rVV10 predicts that an atomically thin sheet of HfTa2Se6 (space group C2/m, #12) (1-layer-thick film) has a cleaving energy of 0.46 J m⁻².

Stillinger-Weber (force field) predicts that Cd2HgZn2Se5 (space group R3m, #160) has a polycrystalline shear modulus in the Voigt-Reuss-Hill approximation of 27.19 GPa, a polycrystalline Young's modulus (Hill) of 70.64 GPa, an elastic modulus C11 of 105.4 GPa, an elastic modulus C12 of 42.51 GPa, an elastic modulus C13 of 35.32 GPa and an elastic modulus C33 of 91.71 GPa.

SOGGA predicts that the point defect V_Sr× in SrCuCrS3 (space group P21/m, #11) (simulation box of 24 atoms) (remark: doubtful: the moment doesn't fit the electron count, so bands are partly filled on this k-mesh) has a net spin magnetisation per cell of 10.67 Bohr magnetons and a largest on-site spin moment of 2.843 Bohr magnetons.

vdW-DF3-opt1 gives Mg2Rh (space group Cmcm, #63) (remark: doubtful: it includes the strain energy of another functional's geometry) a heat of formation of -0.39 eV/atom.

r2SCAN+SOC gives a (010)-oriented surface of La2AlSi (space group Amm2, #38) (film 9.0 angstroms in thickness) a work function φ of 3.05 eV.

PBEsol+D3(BJ) gives the point defect Ge_C× (site 2 of 2) in Ge3Si2C3 (space group Fmm2, #42) (40-atom supercell, referenced to the pure elements) (remark: doubtful: it includes the strain energy of another functional's geometry) a formation enthalpy of 0.01 eV.

When undoped LiTaO3 (R3c) is measured, the band gap is 4.7 eV. HSE06 predicts that the point defect Sc_Ta in LiNbO3-type lithium metatantalate (on 1 of 14 sublattice sites) has a calculated widest band gap in the vicinity of the Fermi level of 3.404 eV, a calculated energy gap between occupied and unoccupied states of 1.270 eV, a net spin magnetisation per cell of 2 Bohr magnetons and a largest on-site spin moment of 0.583 Bohr magnetons.

OFR2 predicts that Pd substituting for Hg in beta-HgS (space group F-43m) (1 in 16) (remark: doubtful: the moment doesn't fit the electron count, so bands are partly filled on this k-mesh) has a net spin magnetisation per cell of 0.962 Bohr magnetons and a largest on-site spin moment of 0.419 Bohr magnetons.

PBEsol predicts that Sc2Se2Te (space group Immm) has a lowest Γ-point phonon frequency excluding acoustic modes (imaginary reported as negative) of 48.09 1/cm.

r2SCAN+D3(BJ) predicts that a neutral Se interstitial in TaMo2S3Se3 (space group Cm) (27-atom cell) has a max. displacement of host atoms of 1.097 Å.

LDA predicts that a (110)-oriented surface of BaPdS2 (space group Cmcm, #63) (film 11.3 angstroms in thickness) has a valence band maximum below the vacuum level of 3.63 eV.

optPBE-vdW gives Te substituting for B in AlB2-type NbB2 (space group P6/mmm) (1 in 16) an average DOS within approximately ±0.4 eV of the Fermi level of 0.439 states/eV per atom.

PBEsol gives Ti5Pt (space group P2/m) a θ_D^el of 300.6 K.

BEEF-vdW gives the (001) surface of LaAlGe2 (space group Cmcm) (9.4 Å film) (remark: doubtful) an average DOS within approximately ±0.2 eV of the Fermi level of 0.320 states/eV per atom.

EAM (force field) gives a (110)-oriented surface of TaFe (space group Pm-3m, #221) (film 10.7 angstroms in thickness) a surface energy of 2.35 J m⁻².

vdW-DF2 predicts that the point defect C_N (site 4 of 7) in Al2B5N7 (space group R3m, #160) (dopant: C, 3.57%) has a calculated widest band gap in the vicinity of the Fermi level of 3.116 eV and a calculated energy gap between occupied and unoccupied states of 0.000 eV.